Relaxed structures from a DFT study of these cases:
- a Si vacancy with added H near the interface of SiO2 on 4H-SiC(11-20)
- a Si vacancy near the interface of SiO2 on 4H-SiC(11-20)

They can include metastable forms and reference structures, such as a clean host or a free molecule. Learned potentials proposed many of the starting structures, and made any amorphous part.

A periodic cell (C80H5O57Si105, charge +1), relaxed in r2SCAN:
247
Lattice="10.6618 0 0 0 10.0772 0 0.455 0.5969 26.1351" pbc="T T T"
C 8.102 2.131 0.514
Si 2.803 0.173 0.615
C 2.798 2.095 0.612
C 4.554 7.087 0.633
Si 6.346 7.637 0.635
C 6.419 9.534 0.599
Si 8.121 0.228 0.695
Si 4.574 5.195 0.697
C 10.051 7.237 0.711
C 1.088 9.527 0.746
Si 1.003 2.646 0.768
Si 6.329 2.74 0.755
C 0.934 4.544 0.775
C 6.34 4.611 0.806
Si 9.926 5.368 0.772
Si 1.175 7.682 0.871
Si 5.456 0.161 2.147
Si 9.021 2.743 2.127
Si 0.129 0.182 2.209
C 5.465 2.049 2.246
Si 3.698 2.681 2.181
C 3.692 4.564 2.227
C 7.277 7.12 2.198
Si 3.727 7.722 2.227
Si 9.053 7.784 2.207
C 3.684 9.626 2.182
C 9.018 9.67 2.213
C 0.114 2.065 2.258
C 9.034 4.634 2.262
Si 1.92 5.175 2.276
Si 7.257 5.237 2.293
C 1.99 7.044 2.353
Si 2.815 0.174 3.731
Si 8.14 0.204 3.742
C 2.806 2.067 3.736
C 8.143 2.098 3.715
Si 6.392 7.741 3.74
C 1.041 9.617 3.748
C 6.37 9.624 3.71
Si 1.024 2.688 3.777
Si 6.363 2.691 3.767
C 1.031 4.569 3.812
C 6.363 4.581 3.803
Si 4.592 5.208 3.763
Si 9.925 5.223 3.795
C 4.625 7.107 3.754
C 9.928 7.124 3.761
Si 1.049 7.728 3.803
Si 0.153 0.172 5.288
Si 5.484 0.172 5.266
C 0.147 2.063 5.307
C 5.484 2.065 5.305
Si 3.706 2.686 5.277
Si 9.037 2.699 5.279
C 3.708 4.577 5.307
C 9.04 4.586 5.334
Si 1.935 5.208 5.326
Si 7.263 5.214 5.319
C 1.942 7.102 5.33
C 7.273 7.11 5.288
Si 3.719 7.728 5.285
Si 9.043 7.74 5.291
C 3.71 9.615 5.276
C 9.033 9.632 5.286
Si 2.826 0.166 6.815
Si 8.153 0.18 6.823
C 2.824 2.06 6.82
C 8.154 2.074 6.835
Si 1.046 2.685 6.83
Si 6.378 2.689 6.838
Si 4.606 5.206 6.836
C 4.61 7.099 6.822
C 9.938 7.11 6.832
Si 1.054 7.727 6.846
Si 6.383 7.731 6.816
C 1.048 9.613 6.831
C 6.378 9.618 6.815
C 1.051 4.575 6.874
C 6.383 4.578 6.859
Si 9.939 5.214 6.863
C 0.161 2.059 8.361
C 5.498 2.061 8.383
Si 3.719 2.675 8.353
Si 9.053 2.692 8.378
C 3.723 4.564 8.385
C 9.06 4.582 8.427
Si 1.951 5.205 8.403
Si 7.283 5.21 8.379
C 1.95 7.095 8.383
C 7.279 7.104 8.359
Si 3.724 7.719 8.35
Si 9.051 7.737 8.352
C 3.719 9.605 8.358
C 9.044 9.626 8.369
Si 0.163 10.243 8.363
Si 5.494 10.244 8.355
C 2.831 2.043 9.882
C 8.172 2.088 9.941
Si 1.056 2.675 9.877
Si 6.389 2.674 9.924
C 6.409 4.565 9.924
Si 4.618 5.191 9.91
C 4.618 7.081 9.879
C 9.959 7.112 9.882
Si 1.069 7.713 9.908
Si 6.388 7.729 9.879
C 1.054 9.602 9.911
C 6.385 9.617 9.9
Si 2.83 10.225 9.893
Si 8.165 10.25 9.911
C 1.062 4.56 9.97
Si 9.966 5.237 9.952
C 10.816 2.069 11.384
Si 3.73 2.643 11.405
Si 7.262 5.223 11.449
C 7.296 7.101 11.407
Si 3.74 7.679 11.41
Si 9.067 7.711 11.395
C 3.72 9.568 11.435
Si 5.488 10.233 11.439
Si 10.82 10.218 11.447
C 5.501 2.047 11.47
Si 9.051 2.705 11.499
C 3.752 4.524 11.461
Si 1.98 5.144 11.528
C 1.955 7.046 11.454
C 9.047 9.598 11.451
C 9.135 4.68 11.61
C 2.805 1.98 12.878
Si 1.057 2.484 12.935
C 9.537 5.371 12.893
C 9.891 6.876 12.924
C 4.697 7.01 12.879
Si 6.428 7.739 12.93
C 8.145 2.053 13.019
Si 6.391 2.66 13.033
C 6.427 4.554 12.99
Si 4.658 5.133 12.985
Si 1.084 7.643 12.985
C 1.02 9.536 12.991
C 6.358 9.62 12.975
Si 2.8 10.154 12.967
Si 8.144 10.237 12.989
C 9.188 4.706 14.188
C 10.818 2.014 14.348
Si 3.593 2.541 14.436
Si 9.193 2.752 14.405
Si 7.335 5.302 14.428
Si 3.912 7.659 14.373
C 9.072 9.548 14.438
C 2.12 7.167 14.517
C 7.311 7.151 14.482
Si 9.073 7.698 14.472
C 3.761 9.488 14.47
Si 10.778 10.286 14.507
C 5.395 2.005 14.554
C 3.829 4.45 14.595
Si 5.493 10.191 14.562
Si 2.211 5.34 14.667
H 8.563 9.849 15.364
H 2.896 2.055 15.639
O 0.997 4.861 15.592
Si 10.1 5.356 15.713
O 9.878 6.97 15.732
O 4.804 7.204 15.697
O 6.577 4.91 15.809
O 3.124 9.408 15.805
O 6.232 9.432 15.822
O 0.624 9.467 15.844
O 8.601 2.519 15.925
O 5.54 2.614 15.883
Si 5.125 4.208 16.015
Si 6.328 7.787 15.953
Si 1.808 8.385 15.958
O 9.557 4.654 17.044
Si 9.426 3.03 17.244
O 10.875 2.321 17.348
O 1.672 7.52 17.304
O 6.943 7.401 17.393
O 4.548 4.582 17.454
H 0.586 2.054 18.194
O 8.585 2.785 18.579
Si 1.74 7.758 18.91
Si 7.166 8.033 18.883
O 8.613 8.759 18.896
Si 4.596 4.223 19.032
O 3.309 8.06 19.141
O 5.876 8.988 19.12
O 3.812 2.855 19.263
O 0.632 8.887 19.261
O 6.123 4.062 19.509
O 3.779 10.455 19.549
O 1.444 6.449 19.817
Si 4.415 9.018 19.811
Si 9.831 9.278 19.843
O 9.686 0.794 19.897
O 3.836 5.363 19.866
Si 9.021 2.237 20.032
O 7.196 6.964 20.08
Si 3.245 1.708 20.22
O 1.633 1.881 20.233
O 10.125 3.196 20.729
Si 2.52 5.666 20.762
O 7.642 2.279 20.864
Si 6.758 3.632 20.942
Si 0.957 2.939 21.271
O 1.797 4.324 21.283
O 7.685 4.837 21.45
O 4.545 8.653 21.375
O 9.736 8.737 21.352
Si 7.204 6.363 21.584
O 3.662 1.723 21.775
O 5.565 3.41 21.982
O 3.05 6.558 22.012
O 5.71 6.445 22.197
Si 4.407 7.384 22.373
O 8.235 7.067 22.599
Si 4.868 2.173 22.734
O 1.001 2.316 22.774
Si 9.015 8.466 22.765
O 5.862 0.942 22.967
O 7.947 9.605 23.139
Si 7.15 0.696 23.912
O 8.043 2.05 23.932
O 4.382 7.93 23.885
O 10.156 8.352 23.913
O 10.024 3.779 24.029
O 4.369 2.711 24.149
Si 0.844 3.151 24.153
O 2.195 4.061 24.34
O 7.587 4.586 24.424
Si 8.632 3.321 24.738
Si 3.584 3.666 25.156
O 7.454 7.429 25.438
Si 3.956 8.369 25.365
Si 10.314 9.005 25.377
O 6.457 10.492 25.377
O 4.329 5.076 25.513
Si 7.772 5.808 25.499
O 0.982 9.974 25.516
O 3.868 10.005 25.476
O 9.159 10.135 25.512
O 0.753 2.469 25.626
H 6.012 2.906 25.723
O 9.381 5.654 25.675
O 2.473 7.75 25.691
H 1.913 5.536 26.037

A periodic cell (C80H5O57Si105, net moment 1 μB), relaxed in r2SCAN:
247
Lattice="10.6618 0 0 0 10.0772 0 0.455 0.5969 26.1351" pbc="T T T"
C 8.106 2.13 0.525
Si 2.806 0.172 0.623
C 2.804 2.094 0.618
C 4.556 7.086 0.641
Si 6.348 7.636 0.646
C 6.423 9.532 0.609
Si 8.125 0.226 0.707
Si 4.577 5.194 0.708
C 10.054 7.237 0.722
Si 1.008 2.647 0.78
Si 6.332 2.738 0.764
C 0.936 4.544 0.787
C 6.343 4.61 0.815
Si 9.927 5.368 0.784
C 1.09 9.526 0.755
Si 1.177 7.682 0.881
Si 9.023 2.742 2.139
Si 0.132 0.182 2.221
Si 5.458 0.16 2.157
Si 3.7 2.68 2.191
C 3.694 4.564 2.236
C 7.279 7.119 2.207
Si 3.729 7.721 2.238
Si 9.055 7.783 2.219
C 3.686 9.626 2.19
C 9.021 9.669 2.223
C 5.467 2.049 2.253
C 0.117 2.065 2.268
C 9.036 4.633 2.271
Si 1.921 5.174 2.29
Si 7.258 5.236 2.304
C 1.992 7.044 2.363
Si 2.815 0.174 3.742
C 2.806 2.067 3.743
C 8.144 2.098 3.722
C 6.371 9.624 3.718
Si 8.141 0.204 3.754
Si 1.024 2.688 3.792
Si 6.363 2.691 3.778
C 1.031 4.57 3.823
C 6.364 4.581 3.81
Si 4.592 5.208 3.775
Si 9.925 5.222 3.808
C 4.626 7.107 3.762
C 9.929 7.124 3.771
Si 1.05 7.727 3.815
Si 6.393 7.741 3.752
C 1.042 9.617 3.757
Si 0.153 0.173 5.301
Si 5.484 0.172 5.277
C 0.146 2.064 5.319
C 5.483 2.065 5.312
Si 3.705 2.687 5.289
Si 9.036 2.7 5.292
C 3.707 4.577 5.314
C 9.04 4.587 5.341
Si 1.933 5.208 5.344
Si 7.262 5.214 5.33
C 1.942 7.103 5.339
C 7.272 7.11 5.296
Si 3.719 7.728 5.297
Si 9.043 7.74 5.304
C 3.709 9.616 5.283
C 9.033 9.632 5.293
Si 2.823 0.167 6.827
Si 8.152 0.18 6.835
C 2.821 2.062 6.827
C 8.152 2.074 6.84
Si 1.043 2.688 6.848
Si 6.376 2.69 6.849
Si 4.604 5.207 6.849
C 4.609 7.101 6.829
C 9.937 7.11 6.84
Si 6.383 7.73 6.829
C 1.046 9.615 6.839
C 6.377 9.619 6.821
C 1.048 4.577 6.888
C 6.381 4.579 6.863
Si 9.936 5.214 6.877
Si 1.052 7.727 6.86
C 0.159 2.064 8.378
C 5.493 2.062 8.387
Si 3.716 2.679 8.364
Si 9.048 2.696 8.39
C 3.716 4.567 8.388
C 9.058 4.583 8.429
Si 1.946 5.206 8.429
Si 7.278 5.21 8.393
C 1.947 7.097 8.389
C 7.278 7.105 8.364
Si 3.721 7.719 8.363
Si 9.052 7.734 8.371
C 3.716 9.607 8.364
C 9.042 9.626 8.375
Si 0.16 10.246 8.377
Si 5.491 10.246 8.366
C 2.828 2.045 9.889
C 8.165 2.089 9.94
Si 1.056 2.685 9.905
Si 6.383 2.684 9.932
C 6.39 4.57 9.92
Si 4.615 5.192 9.916
C 4.617 7.085 9.882
C 9.955 7.109 9.894
Si 1.065 7.71 9.92
Si 6.388 7.728 9.893
C 1.05 9.604 9.915
C 6.38 9.618 9.904
Si 2.826 10.228 9.904
Si 8.159 10.256 9.919
C 1.065 4.567 10
Si 9.957 5.224 9.976
C 10.809 2.069 11.407
Si 3.727 2.653 11.413
Si 7.276 5.213 11.448
C 7.292 7.102 11.41
Si 3.739 7.684 11.416
Si 9.062 7.712 11.419
C 3.719 9.575 11.438
C 9.039 9.605 11.45
Si 5.485 10.239 11.447
C 5.497 2.051 11.476
Si 9.047 2.73 11.495
C 3.752 4.53 11.46
C 1.962 7.064 11.452
Si 10.811 10.216 11.451
C 9.089 4.669 11.574
Si 1.989 5.166 11.581
C 2.798 1.984 12.887
C 9.543 5.369 12.889
C 9.901 6.909 12.925
C 4.694 7.013 12.881
Si 6.427 7.735 12.934
C 8.15 2.059 13.017
Si 1.041 2.433 12.969
Si 6.396 2.673 13.039
C 6.422 4.556 12.991
Si 4.665 5.133 12.986
Si 1.067 7.641 12.985
C 1.018 9.543 12.989
C 6.352 9.622 12.977
Si 2.798 10.153 12.973
Si 8.137 10.245 12.989
C 9.148 4.697 14.216
C 10.813 2.006 14.41
Si 3.606 2.554 14.432
Si 9.175 2.778 14.415
Si 7.349 5.29 14.435
Si 3.903 7.655 14.376
C 9.056 9.551 14.439
Si 2.164 5.319 14.536
C 7.306 7.15 14.479
C 2.117 7.17 14.506
Si 9.066 7.696 14.451
C 3.759 9.489 14.475
Si 10.76 10.263 14.499
C 5.4 2.008 14.555
C 3.816 4.453 14.582
Si 5.491 10.193 14.568
H 8.554 9.864 15.364
O 0.991 4.857 15.54
H 2.919 2.053 15.637
Si 10.092 5.35 15.688
O 9.878 6.97 15.712
O 4.797 7.211 15.703
O 6.534 4.947 15.811
O 3.11 9.411 15.804
O 6.23 9.43 15.826
O 0.618 9.457 15.839
O 8.548 2.54 15.924
O 5.523 2.632 15.881
Si 6.329 7.78 15.945
Si 1.802 8.368 15.946
Si 5.096 4.23 16.003
H 0.62 2.188 16.473
O 9.558 4.679 17.047
Si 9.417 3.055 17.217
O 10.856 2.332 17.337
O 1.676 7.519 17.305
O 6.943 7.404 17.394
O 4.524 4.572 17.458
O 8.643 2.784 18.583
Si 1.752 7.743 18.907
Si 7.176 8.032 18.879
O 8.627 8.75 18.902
Si 4.595 4.208 19.029
O 3.321 8.045 19.148
O 5.889 8.988 19.131
O 3.806 2.848 19.281
O 0.646 8.864 19.28
O 6.127 4.042 19.498
O 3.794 10.445 19.554
O 1.462 6.429 19.815
Si 4.425 9.008 19.812
O 9.689 0.771 19.948
O 3.86 5.351 19.886
Si 9.846 9.264 19.852
Si 9.066 2.23 20.031
O 7.199 6.97 20.087
Si 3.249 1.69 20.231
O 1.648 1.833 20.299
O 7.671 2.28 20.849
O 10.144 3.189 20.765
Si 2.534 5.649 20.765
Si 6.779 3.623 20.926
Si 0.977 2.92 21.288
O 1.818 4.308 21.299
O 7.694 4.837 21.437
O 4.554 8.643 21.38
O 9.746 8.698 21.357
Si 7.206 6.359 21.584
O 3.699 1.707 21.781
O 5.601 3.405 21.987
O 3.054 6.549 22.018
O 5.715 6.437 22.208
Si 4.411 7.376 22.375
O 8.229 7.057 22.616
Si 4.894 2.174 22.736
O 1.014 2.312 22.803
Si 9.023 8.451 22.768
O 5.883 0.941 22.983
O 7.965 9.6 23.148
Si 7.17 0.691 23.922
O 8.063 2.045 23.945
O 4.382 7.924 23.891
O 10.159 8.341 23.926
O 10.034 3.789 24.048
O 4.382 2.72 24.148
Si 0.851 3.154 24.168
O 2.201 4.066 24.358
O 7.593 4.583 24.434
Si 8.641 3.321 24.749
Si 3.594 3.664 25.161
O 7.455 7.428 25.447
Si 3.959 8.366 25.371
Si 10.316 9.001 25.387
O 6.468 10.49 25.385
O 4.335 5.075 25.523
Si 7.774 5.807 25.507
O 0.983 9.972 25.525
O 3.872 10.003 25.484
O 9.162 10.131 25.523
O 0.756 2.47 25.64
H 6.018 2.903 25.732
O 9.383 5.659 25.686
O 2.475 7.75 25.7
H 1.917 5.536 26.051

A periodic cell (C80H5O57Si105, charge +1), relaxed in r2SCAN:
247
Lattice="10.6618 0 0 0 10.0772 0 0.455 0.5969 26.1351" pbc="T T T"
C 8.105 2.13 0.523
Si 2.805 0.173 0.62
C 2.802 2.094 0.618
C 4.555 7.086 0.641
Si 6.347 7.636 0.642
C 6.422 9.533 0.607
Si 8.124 0.227 0.702
Si 4.576 5.195 0.704
C 10.053 7.237 0.721
Si 1.007 2.646 0.775
Si 6.332 2.738 0.761
C 0.935 4.544 0.783
C 6.341 4.61 0.813
Si 9.927 5.368 0.779
C 1.09 9.527 0.753
Si 1.177 7.682 0.878
Si 9.022 2.742 2.133
Si 0.131 0.182 2.215
Si 5.457 0.16 2.152
Si 3.7 2.68 2.186
C 3.693 4.564 2.234
C 7.278 7.119 2.206
Si 3.728 7.722 2.233
Si 9.053 7.784 2.214
C 3.685 9.626 2.189
C 9.02 9.67 2.221
C 5.466 2.049 2.253
C 0.116 2.065 2.265
C 9.035 4.633 2.269
Si 1.92 5.175 2.282
Si 7.257 5.236 2.299
C 1.991 7.044 2.362
Si 2.815 0.174 3.737
Si 8.139 0.204 3.748
C 2.806 2.067 3.743
C 8.143 2.098 3.722
Si 6.392 7.741 3.746
C 6.37 9.624 3.717
Si 1.024 2.688 3.784
Si 6.362 2.691 3.773
C 1.03 4.569 3.819
C 6.363 4.58 3.81
Si 4.592 5.208 3.77
Si 9.924 5.223 3.802
C 4.625 7.107 3.762
C 9.928 7.124 3.769
Si 1.049 7.728 3.809
C 1.041 9.617 3.756
Si 0.152 0.173 5.293
Si 5.483 0.172 5.271
C 0.146 2.063 5.316
C 5.483 2.065 5.312
Si 3.704 2.687 5.283
Si 9.036 2.7 5.285
C 3.707 4.577 5.315
C 9.039 4.586 5.341
Si 1.933 5.208 5.332
Si 7.262 5.214 5.325
C 1.941 7.102 5.338
C 7.271 7.11 5.296
Si 3.718 7.728 5.291
Si 9.041 7.741 5.296
C 3.708 9.616 5.283
C 9.032 9.632 5.293
Si 2.823 0.166 6.821
Si 8.15 0.18 6.827
C 2.821 2.061 6.828
C 8.152 2.075 6.841
Si 1.044 2.685 6.838
Si 6.376 2.689 6.843
Si 4.604 5.207 6.843
C 4.608 7.1 6.831
C 9.936 7.11 6.839
Si 6.381 7.731 6.822
C 1.046 9.614 6.838
C 6.376 9.619 6.822
C 1.048 4.575 6.88
C 6.38 4.578 6.866
Si 9.937 5.214 6.868
Si 1.051 7.727 6.852
C 0.157 2.059 8.371
C 5.494 2.062 8.39
Si 3.716 2.676 8.36
Si 9.049 2.693 8.382
C 3.719 4.565 8.393
C 9.055 4.582 8.432
Si 1.947 5.205 8.408
Si 7.279 5.211 8.384
C 1.947 7.095 8.391
C 7.275 7.105 8.366
Si 3.72 7.719 8.357
Si 9.048 7.738 8.356
C 3.715 9.606 8.366
C 9.04 9.627 8.374
Si 0.159 10.244 8.368
Si 5.49 10.245 8.36
C 2.826 2.044 9.892
C 8.167 2.089 9.945
Si 1.051 2.675 9.889
Si 6.384 2.676 9.93
C 6.404 4.566 9.931
Si 4.613 5.192 9.918
C 4.613 7.082 9.888
C 9.954 7.114 9.886
Si 1.065 7.713 9.914
Si 6.383 7.731 9.885
C 1.05 9.603 9.917
C 6.38 9.618 9.906
Si 2.826 10.226 9.899
Si 8.16 10.252 9.914
C 1.055 4.559 9.973
Si 9.96 5.238 9.954
C 10.811 2.071 11.404
Si 3.724 2.644 11.415
C 7.29 7.104 11.414
Si 3.734 7.68 11.418
Si 9.062 7.713 11.397
C 3.714 9.57 11.443
Si 5.482 10.235 11.444
Si 10.815 10.219 11.449
C 5.495 2.049 11.479
Si 9.046 2.708 11.499
C 3.744 4.525 11.472
Si 1.971 5.14 11.528
Si 7.255 5.226 11.454
C 1.949 7.043 11.463
C 9.042 9.6 11.454
C 9.129 4.683 11.612
C 2.797 1.985 12.893
C 9.532 5.375 12.893
C 9.885 6.88 12.924
C 4.69 7.013 12.888
Si 6.422 7.741 12.936
C 8.143 2.055 13.016
Si 1.052 2.506 12.954
Si 6.388 2.664 13.039
C 6.42 4.556 12.998
Si 4.649 5.137 12.996
Si 1.077 7.641 12.992
C 1.015 9.537 12.993
C 6.351 9.622 12.979
Si 2.795 10.158 12.974
Si 8.135 10.239 12.986
C 9.185 4.714 14.186
C 10.82 2.025 14.392
Si 3.598 2.545 14.444
Si 9.175 2.76 14.404
Si 7.327 5.306 14.434
Si 3.909 7.664 14.383
C 9.062 9.552 14.435
C 2.114 7.171 14.53
C 7.304 7.154 14.488
Si 9.064 7.703 14.47
C 3.756 9.493 14.477
Si 10.766 10.278 14.497
C 5.396 2.008 14.561
C 3.821 4.453 14.613
Si 5.489 10.193 14.569
Si 2.211 5.352 14.716
H 8.557 9.854 15.363
O 0.982 4.865 15.618
H 2.914 2.051 15.652
Si 10.081 5.373 15.72
O 9.879 6.988 15.729
O 4.8 7.21 15.706
O 6.569 4.917 15.815
O 3.12 9.418 15.812
O 6.229 9.434 15.827
O 0.622 9.482 15.842
O 8.536 2.548 15.904
O 5.535 2.614 15.89
Si 5.123 4.207 16.033
Si 6.326 7.79 15.965
Si 1.804 8.396 15.972
H 0.605 2.222 16.451
O 9.493 4.687 17.036
Si 9.389 3.055 17.217
O 10.844 2.366 17.316
O 1.674 7.524 17.31
O 6.951 7.399 17.397
O 4.546 4.574 17.47
O 8.622 2.77 18.576
Si 1.757 7.747 18.923
Si 7.181 8.027 18.893
O 8.634 8.738 18.899
Si 4.602 4.205 19.051
O 3.328 8.049 19.138
O 5.893 8.983 19.123
O 3.805 2.846 19.276
O 0.648 8.867 19.279
O 6.134 4.038 19.508
O 3.803 10.447 19.551
O 1.466 6.428 19.817
Si 4.431 9.009 19.814
O 9.687 0.769 19.928
O 3.861 5.355 19.887
Si 9.848 9.262 19.855
Si 9.062 2.225 20.031
O 7.198 6.96 20.091
Si 3.249 1.688 20.232
O 1.649 1.83 20.291
O 10.146 3.19 20.743
Si 2.534 5.647 20.773
O 7.673 2.274 20.854
Si 6.783 3.618 20.94
Si 0.975 2.916 21.281
O 1.819 4.304 21.294
O 7.7 4.832 21.445
O 4.559 8.637 21.377
O 9.747 8.702 21.358
Si 7.209 6.353 21.593
O 3.696 1.708 21.78
O 5.598 3.402 21.991
O 3.055 6.549 22.021
O 5.716 6.431 22.211
Si 4.414 7.373 22.379
O 8.234 7.056 22.617
Si 4.891 2.168 22.739
O 1.006 2.31 22.796
Si 9.024 8.451 22.771
O 5.88 0.936 22.98
O 7.965 9.599 23.147
Si 7.168 0.689 23.92
O 8.059 2.045 23.942
O 4.385 7.925 23.891
O 10.163 8.34 23.925
O 10.031 3.788 24.044
O 4.381 2.714 24.151
Si 0.848 3.152 24.163
O 2.199 4.062 24.353
O 7.589 4.582 24.432
Si 8.638 3.321 24.744
Si 3.592 3.664 25.158
O 7.454 7.428 25.446
Si 3.959 8.367 25.369
Si 10.317 9.002 25.384
O 6.466 10.489 25.384
O 4.333 5.075 25.521
Si 7.772 5.807 25.504
O 0.984 9.972 25.524
O 3.872 10.004 25.484
O 9.162 10.132 25.521
O 0.754 2.469 25.637
H 6.015 2.901 25.731
O 9.381 5.657 25.684
O 2.476 7.749 25.699
H 1.914 5.536 26.045

A periodic cell (C80H5O57Si105, charge -1), relaxed in r2SCAN:
247
Lattice="10.6618 0 0 0 10.0772 0 0.455 0.5969 26.1351" pbc="T T T"
C 8.103 2.126 0.528
Si 2.804 0.167 0.629
C 2.801 2.09 0.62
C 4.553 7.082 0.645
C 6.421 9.529 0.615
Si 8.123 0.222 0.714
Si 4.574 5.191 0.716
C 10.052 7.233 0.726
Si 6.346 7.632 0.653
Si 1.006 2.642 0.785
Si 6.329 2.734 0.77
C 0.933 4.54 0.791
C 6.34 4.606 0.819
Si 9.924 5.363 0.792
C 1.088 9.522 0.759
Si 1.176 7.677 0.887
Si 9.02 2.737 2.146
Si 0.13 0.177 2.228
Si 5.455 0.155 2.164
Si 3.696 2.676 2.197
C 3.69 4.559 2.239
C 7.276 7.114 2.209
Si 3.726 7.717 2.245
Si 9.053 7.778 2.227
C 3.683 9.621 2.193
C 9.019 9.665 2.226
C 5.463 2.044 2.255
C 0.114 2.06 2.269
C 9.033 4.628 2.274
Si 1.917 5.169 2.299
Si 7.255 5.231 2.311
C 1.989 7.039 2.366
C 2.802 2.062 3.744
C 8.139 2.092 3.723
C 6.368 9.619 3.72
Si 2.812 0.169 3.75
Si 8.138 0.198 3.761
Si 1.02 2.683 3.798
Si 6.358 2.685 3.784
C 1.028 4.565 3.828
C 6.359 4.575 3.812
Si 4.588 5.202 3.784
Si 9.921 5.216 3.816
C 4.623 7.101 3.765
C 9.926 7.118 3.773
Si 1.048 7.721 3.823
Si 6.39 7.735 3.76
C 1.038 9.611 3.759
Si 0.149 0.167 5.309
Si 5.479 0.166 5.285
C 0.142 2.058 5.318
C 5.477 2.059 5.312
Si 3.699 2.682 5.297
Si 9.031 2.694 5.299
C 3.702 4.572 5.317
C 9.035 4.581 5.342
Si 7.258 5.207 5.339
C 1.938 7.097 5.341
C 7.269 7.104 5.297
Si 3.715 7.722 5.307
Si 9.04 7.733 5.312
C 3.704 9.61 5.285
C 9.029 9.625 5.294
Si 1.928 5.202 5.358
Si 2.818 0.162 6.836
Si 8.148 0.172 6.843
C 2.814 2.056 6.827
C 8.145 2.066 6.838
C 4.605 7.095 6.832
C 9.934 7.102 6.84
Si 6.379 7.723 6.838
C 1.041 9.608 6.84
C 6.372 9.611 6.822
Si 1.036 2.684 6.857
Si 6.369 2.683 6.856
C 1.044 4.572 6.896
C 6.374 4.572 6.864
Si 4.596 5.2 6.86
Si 9.932 5.205 6.887
Si 1.05 7.719 6.87
C 0.153 2.06 8.375
C 5.483 2.054 8.384
Si 3.705 2.675 8.374
Si 9.042 2.687 8.395
C 3.708 4.562 8.389
C 9.052 4.572 8.428
Si 7.272 5.201 8.402
C 1.945 7.09 8.39
C 7.275 7.097 8.364
Si 3.716 7.713 8.373
Si 9.05 7.724 8.378
C 3.709 9.602 8.366
C 9.038 9.616 8.373
Si 0.156 10.243 8.387
Si 5.484 10.239 8.374
Si 1.936 5.197 8.464
C 2.817 2.042 9.889
C 8.147 2.071 9.93
Si 1.043 2.69 9.917
Si 6.371 2.677 9.936
C 6.378 4.563 9.918
Si 4.597 5.184 9.93
C 4.614 7.08 9.886
C 9.955 7.094 9.888
Si 1.066 7.704 9.93
Si 6.384 7.719 9.899
C 1.045 9.597 9.912
C 6.374 9.608 9.904
Si 2.817 10.227 9.912
Si 8.154 10.239 9.924
C 1.072 4.569 10.029
Si 9.968 5.205 9.98
C 10.785 2.037 11.386
Si 3.711 2.659 11.422
Si 7.273 5.201 11.448
C 1.96 7.072 11.449
C 7.294 7.091 11.409
Si 3.728 7.688 11.422
Si 9.071 7.685 11.422
C 3.712 9.58 11.442
C 9.037 9.58 11.447
Si 5.477 10.238 11.45
C 5.485 2.046 11.471
Si 9.037 2.707 11.48
C 3.746 4.527 11.466
Si 10.804 10.22 11.451
C 9.076 4.646 11.561
Si 1.979 5.171 11.733
C 2.768 2.009 12.884
Si 0.993 2.56 12.937
C 9.595 5.288 12.866
C 9.932 6.862 12.913
C 4.692 7.02 12.885
Si 6.425 7.731 12.931
C 8.137 2.043 13.006
Si 6.389 2.672 13.032
C 6.424 4.554 12.983
Si 4.663 5.133 12.986
Si 1.09 7.656 12.991
C 1.013 9.552 12.981
C 6.35 9.618 12.974
Si 2.784 10.185 12.978
Si 8.137 10.228 12.984
C 9.135 4.67 14.196
C 10.795 2.009 14.383
Si 3.592 2.587 14.417
Si 9.162 2.759 14.409
Si 7.353 5.283 14.425
Si 2.191 5.38 14.352
Si 3.905 7.685 14.38
Si 9.087 7.664 14.432
C 9.066 9.523 14.422
C 7.316 7.145 14.469
C 2.13 7.235 14.525
C 3.767 9.521 14.479
Si 10.757 10.277 14.479
C 5.391 2.02 14.551
C 3.842 4.474 14.578
Si 5.495 10.21 14.562
O 1.02 4.861 15.361
H 8.562 9.822 15.35
H 2.913 2.094 15.631
Si 10.142 5.317 15.621
O 9.889 6.937 15.697
O 4.809 7.239 15.706
O 6.549 4.955 15.814
O 6.249 9.444 15.816
O 0.623 9.492 15.836
O 3.127 9.468 15.818
O 8.535 2.521 15.927
O 5.534 2.643 15.876
Si 6.345 7.794 15.928
Si 1.821 8.417 15.94
Si 5.101 4.242 15.981
H 0.622 2.111 16.454
O 9.668 4.639 17.006
Si 9.451 3.028 17.185
O 10.859 2.245 17.323
O 1.69 7.573 17.312
O 6.956 7.428 17.39
O 4.544 4.584 17.453
O 8.68 2.809 18.572
Si 1.764 7.761 18.906
Si 7.188 8.049 18.87
O 8.639 8.769 18.913
Si 4.61 4.218 19.012
O 5.903 9.005 19.143
O 3.335 8.044 19.178
O 3.826 2.855 19.279
O 0.664 8.88 19.314
O 6.137 4.055 19.502
O 3.796 10.451 19.559
O 1.47 6.436 19.805
Si 4.438 9.019 19.819
O 3.872 5.353 19.885
Si 9.859 9.283 19.859
O 9.705 0.789 19.962
Si 9.085 2.252 20.017
O 7.208 6.983 20.081
Si 3.259 1.704 20.224
O 1.66 1.853 20.297
O 7.689 2.295 20.838
O 10.155 3.209 20.769
Si 2.545 5.663 20.753
Si 6.792 3.633 20.921
Si 0.988 2.938 21.286
O 1.83 4.325 21.305
O 7.703 4.849 21.437
O 4.572 8.665 21.392
O 9.748 8.716 21.367
Si 7.212 6.371 21.575
O 3.709 1.723 21.776
O 5.624 3.41 21.995
O 3.063 6.566 22.008
O 5.722 6.448 22.203
Si 4.419 7.388 22.373
O 8.233 7.064 22.614
Si 4.902 2.184 22.735
O 1.022 2.324 22.801
Si 9.023 8.458 22.771
O 5.882 0.946 22.989
O 7.961 9.601 23.156
Si 7.168 0.692 23.929
O 8.064 2.045 23.949
O 4.383 7.922 23.895
O 10.157 8.342 23.931
O 4.381 2.729 24.145
O 10.032 3.787 24.052
Si 0.852 3.157 24.17
O 2.2 4.07 24.363
O 7.593 4.581 24.438
Si 8.64 3.319 24.756
Si 3.592 3.664 25.166
Si 3.959 8.362 25.376
Si 10.313 8.998 25.394
O 6.465 10.49 25.39
O 4.334 5.074 25.527
Si 7.771 5.803 25.514
O 7.451 7.424 25.451
O 0.98 9.97 25.528
O 3.869 9.999 25.487
O 9.158 10.128 25.527
O 0.757 2.467 25.639
H 6.018 2.905 25.733
O 9.38 5.656 25.69
O 2.473 7.748 25.702
H 1.913 5.534 26.056
